- AuCuCoSn (space group Ama2): PET-OMat-S (machine-learned potential) bulk modulus B 106 GPa